Computed values

[r2SCAN+U] Rb2NaCeF6 (space group Fm-3m, cubic) (remark: the magnetic order is undecided): magnetic moment = 0.1 Bohr magnetons per atom
[r2SCAN+rVV10] SrY2Te4 (space group P2/m, monoclinic), (110)-oriented surface: surface energy = 0.6 J m-2
[r2SCAN meta-GGA] Ti4TaV (space group C2/m, monoclinic): formation enthalpy = 0.0 eV atom⁻¹
[HSE06 hybrid DFT] Ga4V2O9 (space group P-3c1, trigonal): computed bandgap = 2.5 eV
[r2SCAN meta-GGA] La3Pd4Ge4 (space group Immm, orthorhombic): mass per unit volume = 7.99 g/cm³, energy relative to the most stable decomposition products = -2 meV atom⁻¹, E_coh per atom = 4.94 eV atom⁻¹, DOS at EF = 0.64 per eV per atom
[r2SCAN+U] ZnNi4O5 (space group C2/m, monoclinic): formation enthalpy = -1.3 eV atom⁻¹
[r2SCAN meta-GGA] CaIrO3 (space group Cmcm, orthorhombic), (001)-oriented surface, slab: large: adsorption energy E_ads of H at the r2SCAN level = -1.24 eV, CH3 adsorption energy using the regularized-restored SCAN (r²SCAN) functional = -0.10 eV, r²SCAN adsorption energy difference ΔE_H − ΔE_CH3 = -1.14 eV
[GGA-PBEsol] Sr2Pt4In3 (space group Cmce, orthorhombic): G = 32 GPa, modulus of elasticity = 87 GPa
[RPBE] Zr3ON (space group R-3), (0001) surface: Ead of H using RPBE = -0.872 eV
[r2SCAN meta-GGA] BaMg2Au3 (space group Cmcm, orthorhombic): mass per unit volume = 8.94 g/cm³, energy relative to the most stable decomposition products = 23 meV atom⁻¹, E_coh per atom = 3.29 eV atom⁻¹, DOS at EF = 0.43 per eV per atom
[HSE06 hybrid DFT] monoclinic Gd2WO6: computed Eg (direct) = 4.21 eV
[r2SCAN+rVV10] LiHf4N5 (space group I4/m, tetragonal): bulk elastic modulus = 250 GPa
[GGA-PBEsol] Ta5N6 (space group P63/mcm, hexagonal), (10-12)-oriented surface: work function = 3.5 eV
[r2SCAN+rVV10] NiIn3 (space group P42/mnm): volume per atom = 21 A^3/atom
[optB88-vdW] α-GaGeTe: formation enthalpy = -0.2 eV atom⁻¹
[HSE06 hybrid DFT] ErZnAsO (space group P4/nmm, tetragonal) (remark: 4f levels left out): computed bandgap = 1.7 eV
[r2SCAN+rVV10] zinc-blende MgSe (space group F-43m): total (electronic + ionic) dielectric constant used for polaron modeling = 6.6, average LO phonon energy = 43 meV
[the study of doping limits (r2SCAN+rVV10, against HSE06's band edges)] ordered In0.25Ga0.75Se (space group Pm, monoclinic): p-type doping limit above the VBM = -0.58 eV
[r2SCAN meta-GGA] Ca2ZrTiGe2O10 (space group P-1): volume per atom = 13 A^3/atom
[r2SCAN meta-GGA] WAl3 (space group I4/mmm, tetragonal): mass per unit volume = 7.37 g/cm³, energy relative to the most stable decomposition products = 77 meV atom⁻¹, E_coh per atom = 4.81 eV atom⁻¹, DOS at EF = 0.60 per eV per atom
[r2SCAN meta-GGA] Hf2MoAl3 (space group R-3m, rhombohedral): volume per atom = 17 A^3/atom
[r2SCAN meta-GGA] LiGa3As2Te2 (space group P-4m2, tetragonal): G = 23 GPa, modulus of elasticity = 60 GPa
[r2SCAN meta-GGA] Mg2ZnO3 (space group Cmc21), (110) surface: surface energy = 1.4 J m-2
[r2SCAN+rVV10] BaSnS3 (space group Pnma): computed bandgap = 1.1 eV